{"formula": "perovskite BaTiO3 with 2 K at Ba sites and 2 Nb at Ti sites among 8 formula units", "case": "single quasi-random supercell, zero stress", "xc": "DFT (LDA)", "remark": "not checked against measurements", "relative energy ΔE referenced to 0.75 perovskite BaTiO3 and 0.25 perovskite KNbO3 [meV per formula unit]": 39.0}